Computed values

Crystal	Space group	Theory	Result
C12H13N5O2S	P-1	r2SCAN+rVV10	number of 2p electrons per carbon atom in filled states 2.6; occupied C 2p band center relative to the valence band maximum -5.00 eV; number of 1s electrons per hydrogen atom in filled states 0.7; occupied H 1s band center relative to the valence band maximum -5.91 eV; number of 2p electrons per oxygen atom in filled states 4.5; occupied O 2p band center relative to the valence band maximum -4.45 eV
gadolinium titanate	C2/m	r²SCAN	number of 5d electrons per gadolinium atom in filled states 1.1; occupied Gd 5d band center relative to the valence band maximum -2.36 eV; number of 4f electrons per gadolinium atom in filled states 7.1; occupied Gd 4f band center relative to the valence band maximum -1.89 eV; number of 3d electrons per titanium atom in filled states 2.0; occupied Ti 3d band center relative to the valence band maximum -2.52 eV
FeCeLi$_{2}$H$_{8}$	P2/m	r²SCAN	number of 1s electrons per hydrogen atom in filled states 1.3; occupied H 1s band center relative to the Fermi level -3.87 eV
Ni$_{2}$Hf$_{2}$Sb	P4/mbm	r²SCAN	number of 5p electrons per antimony atom in filled states 3.7; occupied Sb 5p band center relative to the Fermi level -4.32 eV
In$_{3}$Ag$_{4}$MgBa$_{2}$	P-4m2	r²SCAN	number of 5p electrons per indium atom in filled states 2.8; occupied In 5p band center relative to the Fermi level -1.89 eV
TaTi$_{2}$YO$_{8}$	C2/m	r²SCAN	number of 2p electrons per oxygen atom in filled states 4.9; occupied O 2p band center relative to the valence band maximum -2.57 eV
Zn$_{2}$CdMgSe$_{4}$	I-42m	r2SCAN+rVV10	number of 4d electrons per cadmium atom in filled states 10; occupied Cd 4d band center relative to the valence band maximum -7.75 eV; number of 3d electrons per zinc atom in filled states 10; occupied Zn 3d band center relative to the valence band maximum -6.16 eV; number of 4p electrons per selenium atom in filled states 5.2; occupied Se 4p band center relative to the valence band maximum -2.07 eV
PdFr$_{2}$I$_{2}$Cl$_{4}$	I4/mmm	r2SCAN+rVV10	number of 4d electrons per palladium atom in filled states 8.6; occupied Pd 4d band center relative to the valence band maximum -2.48 eV; number of 5p electrons per iodine atom in filled states 5.1; occupied I 5p band center relative to the valence band maximum -1.53 eV; number of 3p electrons per chlorine atom in filled states 5.5; occupied Cl 3p band center relative to the valence band maximum -2.20 eV
Cu$_{12}$Ca	I4/mmm	r²SCAN	number of 3d electrons per copper atom in filled states 9.8; occupied Cu 3d band center relative to the Fermi level -3.02 eV
CaLaAgF6	P3	r²SCAN	number of 4d electrons per silver atom in filled states 9.9; occupied Ag 4d band center relative to the valence band maximum -0.56 eV; number of 5d electrons per lanthanum atom in filled states 0.9; occupied La 5d band center relative to the valence band maximum -4.05 eV; number of 4f electrons per lanthanum atom in filled states 0.2; occupied La 4f band center relative to the valence band maximum -3.32 eV
CoLa$_{2}$Si$_{3}$	P6/mmm	r²SCAN	number of 5d electrons per lanthanum atom in filled states 2.2; occupied La 5d band center relative to the Fermi level -2.36 eV; number of 4f electrons per lanthanum atom in filled states 0.2; occupied La 4f band center relative to the Fermi level -1.63 eV; number of 3d electrons per cobalt atom in filled states 7.9; occupied Co 3d band center relative to the Fermi level -1.64 eV
Sn$_{3}$Ir$_{2}$NiScLa$_{2}$	Amm2	r²SCAN	number of 3d electrons per nickel atom in filled states 8.9; occupied Ni 3d band center relative to the Fermi level -2.06 eV; number of 5d electrons per iridium atom in filled states 8.1; occupied Ir 5d band center relative to the Fermi level -2.51 eV; number of 5s electrons per tin atom in filled states 1.4; occupied Sn 5s band center relative to the Fermi level -7.76 eV